tetragonal TaFePd6 [No. 123]
functional: r²SCAN
maximum atomic magnetic moment μ_max: 3.59 μ_B
μ_0M_s: 0.00 T
absolute DOS spin polarization at EF: 0.00 %
energetic preference for ferromagnetism over the lowest-lying alternative ordering: -43 meV per magnetic atom